{"compound": "m-ZrO2", "system": "point defect Tc_Zr, charge -3, spin 1, about C1 symmetry, nucleus: Zr with 7 O at 2.05 to 2.29 Å, 3.19 Å from the atom with the most spin", "method": "HSE06", "remark": "not checked against measurements; this charge is never the stable one; the ground state is unsure", "quadrupolar coupling constant of ⁹¹Zr [MHz]": -26.5, "EFG asymmetry parameter η": 0.47}
{"compound": "hafnium zirconium oxide (HfZrO4)", "space_group": "Pc", "system": "F_O–Y_Hf, polar orthorhombic phase, Hf and Zr in alternate (001) planes, charge +1, spin 1/2, on the O site with 2 Hf and 1 Zr at a mean 2.11 Å, about C1 symmetry, nucleus: Zr with 7 O at 2.09 to 2.26 Å, 2.12 Å from the atom with the most spin", "method": "r2SCAN on HSE06 geometries", "remark": "a lower, rearranged state exists; the sign means little, as η is near 1", "quadrupolar coupling constant of ⁹¹Zr [MHz]": -15.4}